Simulation summary

Calculations on a neutral fluorine monovacancy in LiRaFeF$_6$ (P312, trigonal) (27-atom supercell, elemental reference states) with PBEsol yield a formation enthalpy of 3.66 eV. Calculations on a neutral O vacancy (next to 1 Ca and 3 In) in CaIn5O8 (F-43m) (56-atom cell, from the pure elements) with r2SCAN+D3(BJ)-ATM (remark: doubtful) yield a formation enthalpy of 4.84 eV. Calculations on a neutral nickel monovacancy (4-fold site) in Pt$_2$Ni$_3$B$_2$ (C2/m, monoclinic) (35-atom supercell, elemental reference states) with r2SCAN yield a formation enthalpy of 0.76 eV. With HSE06, we obtain for neutral aluminum on the germanium site in EuAl$_2$Ge$_2$ (P$\bar{3}$m1, trigonal) (30-atom supercell, elemental reference states) (remark: doubtful: it includes the strain energy of another functional's geometry) a formation enthalpy of 1.66 eV. With r2SCAN, we obtain for a neutral cobalt monovacancy (4-fold site) in Co$_5$NiSe$_8$ (I$\bar{4}$m2, tetragonal) (28-atom supercell, elemental reference states) a formation enthalpy of 0.14 eV. Calculations on a neutral Bi vacancy in Ag3GaBi3S8 (R-3m) (30-atom cell, from the pure elements) with LDA (remark: doubtful: it includes the strain energy of another functional's geometry) yield a formation enthalpy of 2.93 eV. Calculations on neutral silver on the aluminum site (next to 8 Al and 4 Ti) in TiAgCuAl$_9$ (P4mm, tetragonal) (24-atom supercell, elemental reference states) with PET-OMat-S (machine-learned potential) yield a formation enthalpy of 0.41 eV. With PET-OMat-S (machine-learned potential), we obtain for neutral yttrium on the tin site (site 2 of 2) in Y$_8$Sn$_5$Bi (I$\bar{4}$, tetragonal) (28-atom supercell, elemental reference states) a formation enthalpy of 3.62 eV. With r2SCAN+rVV10, we obtain for a neutral S vacancy (site 3 of 4) in Ti2Sn2S5Se3 (Cm) (24-atom cell, from the pure elements) (remark: doubtful: it includes the strain energy of another functional's geometry) a formation enthalpy of 1.37 eV. Calculations on a neutral germanium monovacancy in SrRuGe$_3$ (P6$_3$/mmc, hexagonal) (30-atom supercell, elemental reference states) with optB88-vdW (remark: doubtful: it includes the strain energy of another functional's geometry) yield a formation enthalpy of 1.30 eV. With rVV10, we obtain for a neutral Se vacancy (site 2 of 2) in Sn4S3Se2Te3 (P3m1) (36-atom cell, from the pure elements) (remark: doubtful: a reported test of magnetic order or of stability may not show what is said of it) a formation enthalpy of 0.14 eV. With PBEsol, we obtain for a neutral gallium monovacancy (site 2 of 3) in InGa$_5$P$_6$ (Pmm2, orthorhombic) (24-atom supercell, elemental reference states) (remark: doubtful) a formation enthalpy of 4.23 eV. Calculations on neutral interstitial calcium in Ca$_2$Zn$_7$Al (P$\bar{4}$m2, tetragonal) (30-atom supercell, elemental reference states) with HSE06 (remark: doubtful: it includes the strain energy of another functional's geometry) yield a formation enthalpy of 2.26 eV. Calculations on a neutral H vacancy in a sheet of LuHCl (24-atom cell, from the pure elements) with vdW-DF2 (remark: doubtful: it includes the strain energy of another functional's geometry) yield a formation enthalpy of 0.55 eV. With r2SCAN, we obtain for a neutral Ga vacancy (8-fold site) in YRh4NiGa2 (P4/mmm) (32-atom cell, from the pure elements) a formation enthalpy of 3.47 eV. With PBEsol, we obtain for a neutral Pt vacancy (site 2 of 2) in Ti2MnPt2CuAl2 (P-4m2) (32-atom cell, from the pure elements) a formation enthalpy of 2.62 eV. Calculations on a neutral N-on-C antisite (site 1 of 2) in K3ReC4N4O2 (P-1) (28-atom cell, from the pure elements) with r2SCAN+rVV10 yield a formation enthalpy of 0.44 eV. With PBEsol, we obtain for neutral ruthenium on the hafnium site in Hf$_2$MoRu (P4/mmm, tetragonal) (32-atom supercell, elemental reference states) a formation enthalpy of 1.12 eV. Calculations on a neutral oxygen monovacancy in NaCd$_2$GaO$_4$ (I$\bar{4}$2m, tetragonal) (40-atom supercell, elemental reference states) with r2SCAN yield a formation enthalpy of 3.54 eV. With PBEsol, we obtain for a neutral Al-on-Ag antisite (site 2 of 2) in Ag3ZnAl6 (P-3m1) (40-atom cell, from the pure elements) a formation enthalpy of 0.49 eV. Calculations on neutral palladium on the copper site (5-fold site) in La$_2$PdCu$_3$As$_4$ (P$\bar{4}$m2, tetragonal) (30-atom supercell, elemental reference states) with SevenNet-0 (machine-learned potential) yield a formation enthalpy of -0.74 eV. Calculations on a neutral Al-on-Pt antisite (4-fold site) in Ca2Pt3CuAl4 (P-4m2) (30-atom cell, from the pure elements) with r2SCAN yield a formation enthalpy of 2.03 eV. Calculations on a neutral selenium monovacancy (site 3 of 4) in Cd$_5$ZnSe$_4$Te$_2$ (Cm, monoclinic) (36-atom supercell, elemental reference states) with r2SCAN yield a formation enthalpy of 3.06 eV. Calculations on a neutral aluminum monovacancy in Co$_7$Al (Fm$\bar{3}$m, cubic) (32-site supercell, μ_Al at the Al-rich limit) with HSE06 (remark: doubtful: it includes the strain energy of another functional's geometry) yield a formation enthalpy of 2.99 eV. Calculations on neutral gold on the lanthanum site in La$_2$Au$_6$Al (P$\bar{3}$m1, trigonal) (27-atom supercell, elemental reference states) with r2SCAN yield a formation enthalpy of 3.41 eV. With MACE-MPA-0 (machine-learned potential), we obtain for neutral selenium on the sulfur site (site 3 of 3) in TaMoS$_3$Se (P$\bar{3}$m1, trigonal) (36-atom supercell, elemental reference states) (remark: doubtful: it includes the strain energy of another functional's geometry) a formation enthalpy of 0.43 eV. Calculations on a neutral nickel monovacancy in Cu$_2$NiSnO$_4$ (P2/m, monoclinic) (32-atom supercell, elemental reference states) with r2SCAN yield a formation enthalpy of 2.62 eV. Calculations on a neutral selenium monovacancy (4-fold site) in Co$_4$PdSe$_8$ (I$\bar{4}$m2, tetragonal) (26-atom supercell, elemental reference states) with MACE-MPA-0 (machine-learned potential) yield a formation enthalpy of 1.95 eV. With PBEsol, we obtain for neutral nickel on the iron site (site 2 of 2) in FePtNi$_2$ (I4/mmm, tetragonal) (48-atom supercell, elemental reference states) a formation enthalpy of 0.39 eV. With PBEsol, we obtain for a neutral indium monovacancy in YScZnIn (F$\bar{4}$3m, cubic) (32-atom supercell, elemental reference states) a formation enthalpy of 1.92 eV. Calculations on a neutral Ta vacancy (site 1 of 3) in Ta3NbO10 (P1) (28-atom cell, from the pure elements) with HSE06 yield a formation enthalpy of 14.01 eV. Calculations on a neutral magnesium monovacancy in Mg$_3$Y$_3$CuZnGa (P3, trigonal) (27-atom supercell, elemental reference states) with r2SCAN yield a formation enthalpy of 1.76 eV.